DFT results

[HSE12] IrNiCuAl3 [P4mm]: elastic constant C33 = 254.0 GPa, elastic constant C44 = 129.2 GPa, Poisson's ratio (Hill average) = 0.253, longitudinal speed of sound in a polycrystal = 6.091 km/s, transverse speed of sound in a polycrystal = 3.505 km/s, elastic Debye temperature = 496.9 K
[GGA-PBEsol] RbInAsH [P3m1]: elastic constant C33 = 29.23 GPa, elastic constant C44 = 18.15 GPa, Poisson's ratio (Hill average) = 0.240, longitudinal speed of sound in a polycrystal = 3.382 km/s, transverse speed of sound in a polycrystal = 1.977 km/s, elastic Debye temperature = 221.6 K
[GGA-PBEsol] Y3GaAl2N6 [P3m1]: elastic constant C33 = 218.8 GPa, elastic constant C44 = 28.71 GPa, Poisson's ratio (Hill average) = 0.364, longitudinal speed of sound in a polycrystal = 6.453 km/s, transverse speed of sound in a polycrystal = 2.986 km/s, elastic Debye temperature = 413.2 K
[DFT-LDA] potassium metagallate [P63/mmc]: elastic constant C33 = 261.8 GPa, elastic constant C44 = 56.66 GPa, Poisson's ratio (Hill average) = 0.281, longitudinal speed of sound in a polycrystal = 6.659 km/s, transverse speed of sound in a polycrystal = 3.676 km/s, elastic Debye temperature = 539.6 K
[GGA-PBEsol] Y4P3Se [I4/mmm]: elastic constant C33 = 224.6 GPa, elastic constant C44 = 45.27 GPa, Poisson's ratio (Hill average) = 0.223, longitudinal speed of sound in a polycrystal = 5.980 km/s, transverse speed of sound in a polycrystal = 3.573 km/s, elastic Debye temperature = 418.7 K
[GGA-PBEsol] ordered Hf0.5Ti0.5As0.5P0.5 [P-6m2]: elastic constant C33 = 246.4 GPa, elastic constant C44 = 139.4 GPa, Poisson's ratio (Hill average) = 0.244, longitudinal speed of sound in a polycrystal = 5.662 km/s, transverse speed of sound in a polycrystal = 3.293 km/s, elastic Debye temperature = 422.9 K
[GGA-PBEsol] alpha-potassium bifluoride [I4/mcm]: elastic constant C33 = 48.62 GPa, elastic constant C44 = 11.19 GPa, Poisson's ratio (Hill average) = 0.280, longitudinal speed of sound in a polycrystal = 4.489 km/s, transverse speed of sound in a polycrystal = 2.480 km/s, elastic Debye temperature = 347.5 K
[GGA-PBEsol] magnesium boron nitride [P4/mmm], starting from the P4/mmm structure: elastic constant C33 = 267.6 GPa, elastic constant C44 = 20.94 GPa, Poisson's ratio (Hill average) = 0.312, longitudinal speed of sound in a polycrystal = 8.180 km/s, transverse speed of sound in a polycrystal = 4.276 km/s, elastic Debye temperature = 646.9 K
[GGA-PBEsol] Y6AlSn [P4/mmm]: elastic constant C33 = 89.01 GPa, elastic constant C44 = 39.94 GPa, Poisson's ratio (Hill average) = 0.247, longitudinal speed of sound in a polycrystal = 4.313 km/s, transverse speed of sound in a polycrystal = 2.499 km/s, elastic Debye temperature = 277.0 K
[GGA-PBEsol] MgNi2In [P63/mmc]: elastic constant C33 = 260.6 GPa, elastic constant C44 = 32.32 GPa, Poisson's ratio (Hill average) = 0.317, longitudinal speed of sound in a polycrystal = 4.984 km/s, transverse speed of sound in a polycrystal = 2.579 km/s, elastic Debye temperature = 349.7 K
[HSE03] MgYAlPb2 [P3m1]: elastic constant C33 = 89.21 GPa, elastic constant C44 = 29.82 GPa, Poisson's ratio (Hill average) = 0.273, longitudinal speed of sound in a polycrystal = 3.607 km/s, transverse speed of sound in a polycrystal = 2.015 km/s, elastic Debye temperature = 221.9 K
[GGA-PBEsol] Ba2MgB2O6 [R-3m]: elastic constant C33 = 109.8 GPa, elastic constant C44 = 10.48 GPa, Poisson's ratio (Hill average) = 0.398, longitudinal speed of sound in a polycrystal = 5.001 km/s, transverse speed of sound in a polycrystal = 2.060 km/s, elastic Debye temperature = 301.6 K
[GGA-PBEsol] Ga2SSe2 [I41md]: elastic constant C33 = 44.98 GPa, elastic constant C44 = 17.74 GPa, Poisson's ratio (Hill average) = 0.319, longitudinal speed of sound in a polycrystal = 3.234 km/s, transverse speed of sound in a polycrystal = 1.667 km/s, elastic Debye temperature = 184.9 K
[HSE] Sr2CaInC [P4/mmm]: elastic constant C33 = 75.80 GPa, elastic constant C44 = 13.84 GPa, Poisson's ratio (Hill average) = 0.288, longitudinal speed of sound in a polycrystal = 3.891 km/s, transverse speed of sound in a polycrystal = 2.122 km/s, elastic Debye temperature = 224.6 K
[HSE] BaTiN2 [P4/nmm]: elastic constant C33 = 129.1 GPa, elastic constant C44 = 38.80 GPa, Poisson's ratio (Hill average) = 0.299, longitudinal speed of sound in a polycrystal = 5.654 km/s, transverse speed of sound in a polycrystal = 3.030 km/s, elastic Debye temperature = 401.4 K
[GGA-PBEsol] ordered Cs0.5Rb0.5CdAs [P4mm]: elastic constant C33 = 25.95 GPa, elastic constant C44 = 9.68 GPa, Poisson's ratio (Hill average) = 0.240, longitudinal speed of sound in a polycrystal = 2.734 km/s, transverse speed of sound in a polycrystal = 1.599 km/s, elastic Debye temperature = 170.2 K
[GGA-PBEsol] Ba4LiZn3Ge4 [I-42m]: elastic constant C33 = 42.25 GPa, elastic constant C44 = 17.53 GPa, Poisson's ratio (Hill average) = 0.228, longitudinal speed of sound in a polycrystal = 3.288 km/s, transverse speed of sound in a polycrystal = 1.951 km/s, elastic Debye temperature = 218.3 K
[GGA-PBEsol] Co2AgSi2 [P4/mbm]: elastic constant C33 = 416.1 GPa, elastic constant C44 = 64.57 GPa, Poisson's ratio (Hill average) = 0.314, longitudinal speed of sound in a polycrystal = 6.391 km/s, transverse speed of sound in a polycrystal = 3.328 km/s, elastic Debye temperature = 486.4 K
[GGA-PBEsol] NaInSnO4 [I-4]: elastic constant C33 = 40.72 GPa, elastic constant C44 = 21.75 GPa, Poisson's ratio (Hill average) = 0.350, longitudinal speed of sound in a polycrystal = 3.583 km/s, transverse speed of sound in a polycrystal = 1.719 km/s, elastic Debye temperature = 219.1 K
[GGA-PBEsol] LaYP2 [P4/mmm]: elastic constant C33 = 196.8 GPa, elastic constant C44 = 38.56 GPa, Poisson's ratio (Hill average) = 0.238, longitudinal speed of sound in a polycrystal = 5.566 km/s, transverse speed of sound in a polycrystal = 3.263 km/s, elastic Debye temperature = 371.3 K
[optB88-vdW] MgCu2SiTe4 [I-42m]: elastic constant C33 = 62.03 GPa, elastic constant C44 = 25.72 GPa, Poisson's ratio (Hill average) = 0.336, longitudinal speed of sound in a polycrystal = 3.943 km/s, transverse speed of sound in a polycrystal = 1.958 km/s, elastic Debye temperature = 213.7 K
[GGA-PBEsol] ScIrGa5 [P4/mmm]: elastic constant C33 = 173.3 GPa, elastic constant C44 = 43.58 GPa, Poisson's ratio (Hill average) = 0.330, longitudinal speed of sound in a polycrystal = 4.411 km/s, transverse speed of sound in a polycrystal = 2.223 km/s, elastic Debye temperature = 289.9 K
[GGA-PBEsol] K2PtF4 [P4/mmm]: elastic constant C33 = 39.99 GPa, elastic constant C44 = 11.72 GPa, Poisson's ratio (Hill average) = 0.275, longitudinal speed of sound in a polycrystal = 2.932 km/s, transverse speed of sound in a polycrystal = 1.634 km/s, elastic Debye temperature = 206.3 K
[GGA-PBEsol] HfAu5 [P-62m]: elastic constant C33 = 242.9 GPa, elastic constant C44 = 24.21 GPa, Drude plasma energy (mean over directions) = 5.060 eV, Drude plasma energy (in the basal plane) = 4.545 eV, Drude plasma energy (along c) = 5.958 eV, resistivity times mean free path, ρλ (mean over directions) = 12.66 10⁻¹⁶ Ω m²
[GGA-PBEsol] Ga2AlN2As [P3m1]: elastic constant C33 = 253.7 GPa, elastic constant C44 = 32.57 GPa, Poisson's ratio (Hill average) = 0.317, Vickers hardness (empirical estimate) = 7.507 GPa, longitudinal speed of sound in a polycrystal = 5.942 km/s, transverse speed of sound in a polycrystal = 3.078 km/s
[GGA-PBEsol] Ta2SiC [P63/mmc]: elastic constant C33 = 360.6 GPa, elastic constant C44 = 214.5 GPa, Poisson's ratio (Hill average) = 0.279, longitudinal speed of sound in a polycrystal = 5.707 km/s, transverse speed of sound in a polycrystal = 3.159 km/s, elastic Debye temperature = 439.9 K
[HSE] Hf5Co [P4/mmm]: elastic constant C33 = 153.7 GPa, elastic constant C44 = 69.70 GPa, Poisson's ratio (Hill average) = 0.317, longitudinal speed of sound in a polycrystal = 3.788 km/s, transverse speed of sound in a polycrystal = 1.962 km/s, elastic Debye temperature = 240.1 K
[HSE] TiNiCuSi2 [I-4m2]: elastic constant C33 = 293.6 GPa, elastic constant C44 = 80.71 GPa, Poisson's ratio (Hill average) = 0.319, longitudinal speed of sound in a polycrystal = 6.709 km/s, transverse speed of sound in a polycrystal = 3.462 km/s, elastic Debye temperature = 490.8 K
[GGA-PBEsol] Mg2YBiO6 [R3]: elastic constant C33 = 182.5 GPa, elastic constant C44 = 73.38 GPa, Poisson's ratio (Hill average) = 0.269, longitudinal speed of sound in a polycrystal = 6.020 km/s, transverse speed of sound in a polycrystal = 3.383 km/s, elastic Debye temperature = 487.1 K
[GGA-PBEsol] AlB4N5 [I-4m2]: elastic constant C33 = 680.3 GPa, elastic constant C44 = 278.3 GPa, Poisson's ratio (Hill average) = 0.182, Vickers hardness (empirical estimate) = 40.45 GPa, longitudinal speed of sound in a polycrystal = 14.06 km/s, transverse speed of sound in a polycrystal = 8.764 km/s
[GGA-PBEsol] Au2AgIn2Sn [P-4m2]: elastic constant C33 = 97.58 GPa, elastic constant C44 = 12.31 GPa, Drude plasma energy (mean over directions) = 6.363 eV, Drude plasma energy (in the basal plane) = 6.719 eV, Drude plasma energy (along c) = 5.583 eV, resistivity times mean free path, ρλ (mean over directions) = 12.93 10⁻¹⁶ Ω m²
[GGA-PBEsol] Na2SrSiO4 [I-42m]: elastic constant C33 = 120.5 GPa, elastic constant C44 = 27.35 GPa, highest zone-centre vibration of the computed cell = 842.7 cm⁻¹, Poisson's ratio (Hill average) = 0.356, longitudinal speed of sound in a polycrystal = 5.450 km/s, transverse speed of sound in a polycrystal = 2.575 km/s